Computed values

When MoCl5 adsorbed on a full inhibitor layer of butanethiol (bound by BuSH + OH* → C4H9S* + H2O; 3.3 per nm²), less one molecule per cell, on non-crystalline HfO$_2$ with 6.7 surface OH groups per square nanometer (1.19 nm² surface unit cell) is calculated with optB88-vdW//r2SCAN+rVV10 (remark: not checked against measurements; includes a rearrangement of the surface; one patch of a glass that a learned potential made), the adsorption energy for molecular (undissociated) adsorption, negative if favourable is -1.74 eV. We ran r2SCAN+rVV10 on tetrakis(dimethylamido)hafnium adsorbed on a full inhibitor layer of pinacolborane (bound by HBpin → BC6H12O2* + ½ H2; 2.7 per nm²) on bare W(110) (1.48 nm² cell) (remark: not checked against measurements) and found that its adsorption energy for molecular (undissociated) adsorption, negative if favourable is -0.77 eV. We ran HSE06-D3(BJ)//r2SCAN+rVV10 on bis(cyclopentadienyl)ruthenium adsorbed on α-cristobalite SiO$_2$(101) slab terminated by single silanols at a coverage of 4.9 nm⁻² (1.63 nm² surface unit cell) (remark: not checked against measurements) and found that its adsorption energy for molecular (undissociated) adsorption, negative if favourable is -0.89 eV. When MoCl5 adsorbed on a full inhibitor layer of butanethiol (bound by BuSH + OH* → C4H9S* + H2O; 3.8 per nm²) on model ruthenium native oxide, disordered RuO$_2$ on Ru(0001), OH density 3.8 per nm² (1.57 nm² surface unit cell) is calculated with r2SCAN+rVV10 (remark: not checked against measurements; one patch of a glass that a learned potential made; the adsorbed precursor is ionized, so this holds only at about one per cell), the adsorption energy for molecular (undissociated) adsorption, negative if favourable is -1.31 eV.